Computed values

When a shorted capacitor of polar (Pca21) ZrO2 (001) between Hf-ended HfN(111) electrodes (8 cation planes thick, rock-salt HfN strained to fit the film, abrupt single-domain model, polarization counted from cubic fluorite, at the interface that the polarization points away from) is calculated with r2SCAN+rVV10 (remark: not checked against measurements; the film reconstructed here), the 2D density of O(film)···Hf(electrode) close contacts is 22.5 per nm², the closest O(film)···Hf(electrode) contact is 2.17 Å, the average O(film)–Hf(electrode) bond length is 2.24 Å, the 2D density of Zr(film)···Hf(electrode) close contacts is 27.5 per nm², the closest Zr(film)···Hf(electrode) contact is 3.08 Å and the average Zr(film)–Hf(electrode) bond length is 3.57 Å.